| Formula | Symmetry | Case | Theory | Bulk modulus [GPa] |
|---|---|---|---|---|
| Ti3ZnIn2 | P4/mmm, No. 123 | - | DFT (PBEsol) | 113 |
| Ru4AuGa5 | P4/mmm | - | DFT (PBEsol) | 200 |
| TiNi4Zn2Ge | P4/mmm | - | DFT (PBEsol) | 178 |
| Ir2Rh4Al3Ge3 | Pmmm, No. 47 | - | PET-OMat-S (machine-learned potential) | 188 |
| Zr2MnSi2 | C2/m | - | DFT (PBEsol) | 166 |
| Ba5As2OSe | P4/mmm, No. 123 | at the lattice parameters of Ba5Sb2OSe | DFT (PBEsol) | 29 |
| NiZnGe6N6 | Fm-3m | - | PET-OMat-S (machine-learned potential) | 29 |
| Ta8Ni3Pt | Ibam, No. 72 | - | EAM (force field) | 170 |
| Ba4AsS3 | Pm-3m, No. 221 | - | r2SCAN meta-GGA | 41 |
| ZrFeRhIn | F-43m, No. 216 | - | DFT (PBEsol) | 184 |
| ScPd5As | P4/mmm, No. 123 | - | DFT (PBEsol) | 170 |
| Ga4AlAsSb4 | Imm2, No. 44 | - | PET-OMat-S (machine-learned potential) | 47 |
| Pt2Sn5 | R-3m | - | DFT (PBEsol) | 90 |
| Hf7AlN2 | Fm-3m, No. 225 | - | r2SCAN meta-GGA | 160 |
| La3AgO6 | P2/m, No. 10 | at the lattice parameters of La3CuO6 | SevenNet-0+D3(BJ) (machine-learned potential) | 116 |
| Y4CoPtPd | P2/m, No. 10 | - | SevenNet-l3i5 (machine-learned potential) | 71 |